compound & system & method & remark & result \\
\hline
a-Al2O3 with a surface OH coverage of 7.2 per nm² & MoCl5 adsorbed on a full inhibitor layer of 1-octanethiol (bound by OctSH + OH* → C8H17S* + H2O; 4.5 per nm²), less one molecule per cell,, 1.11 nm² cell, gas at 10 Pa & transition-state theory on HSE06-D3(BJ)//r2SCAN+rVV10 & not checked against measurements; one patch of a glass that a learned potential made; the slab has a lower form; with estimated vibrations & log10 θ_mol,eq (fractional, non-reactive) at 400 °C -3.9 \\
methylated amorphous SiO2 (a model of SiOCH), with 2.8 Si-CH3 and 1.4 OH per nm² & AlCl3 adsorbed on a full inhibitor layer of (dimethylamino)trimethylsilane (bound by SiMe3(NMe2) + H* → SiC3H9* + C2H7N; 0.7 per nm²), 1.45 nm² cell, gas at 10 Pa & transition-state theory on rev-vdW-DF2//r2SCAN+rVV10 & not checked against measurements; one patch of a glass that a learned potential made; the slab may have a lower form; with estimated vibrations & log10 θ_mol,eq (fractional, non-reactive) at 250 °C -4.3 \\
NH2/NH-terminated amorphous Si3N4 (4.3 NH2/nm², 4.3 NH/nm²) & RuO4 adsorbed on a full inhibitor layer of pivalic acid (bound by tBuCOOH + NH2* → C5H9O2* + NH3; 3.4 per nm²), 1.16 nm² cell, gas at 10 Pa & transition-state theory on rev-vdW-DF2//r2SCAN+rVV10 & not checked against measurements; its electronic state is in doubt; one patch of a glass that a learned potential made; the slab has a lower form; with estimated vibrations & log10 θ_mol,eq (fractional, non-reactive) at 250 °C -9.4 \\
pristine TiN(100) & methoxytrimethylsilane adsorbed, 1.16 nm² cell, gas at 10 Pa & transition-state theory on optB88-vdW//r2SCAN+rVV10 & not checked against measurements & log10 θ_mol,eq (fractional, non-reactive) at 250 °C -5.6 \\
clean tungsten (110) surface & tetrakis(dimethylamido)zirconium adsorbed on a full inhibitor layer of acetylacetone (enol) (bound by Hacac → C5H7O2* + ½ H2; 2.7 per nm²), 1.48 nm² cell, gas at 10 Pa & transition-state theory on r2SCAN+rVV10 & not checked against measurements; with estimated vibrations & log10 θ_mol,eq (fractional, non-reactive) at 250 °C -8.3 \\
clean ruthenium (0001) surface & (cyclopentadienyl)tris(dimethylamido)hafnium adsorbed, 1.01 nm² cell, gas at 10 Pa & transition-state theory on rev-vdW-DF2//r2SCAN+rVV10 & this method missed its lab check on desorption; crowded by its periodic images & log10 θ_mol,eq (fractional, non-reactive) at 250 °C 0.0 \\
clean molybdenum (110) surface & trimethylindium adsorbed on a full inhibitor layer of butanethiol (bound by BuSH → C4H9S* + ½ H2; 5.9 per nm²), less one molecule per cell,, 1.54 nm² cell, gas at 10 Pa & transition-state theory on r2SCAN+rVV10 & not checked against measurements; with estimated vibrations & log10 θ_mol,eq (fractional, non-reactive) at 250 °C -9.3 \\
clean copper (111) surface & RuO4 adsorbed on a full inhibitor layer of aniline (bound by aniline → C6H6N* + ½ H2; 5.4 per nm²), 1.48 nm² cell, gas at 10 Pa & transition-state theory on rev-vdW-DF2//r2SCAN+rVV10 & not checked against measurements; with estimated vibrations & log10 θ_mol,eq (fractional, non-reactive) at 250 °C -7.0 \\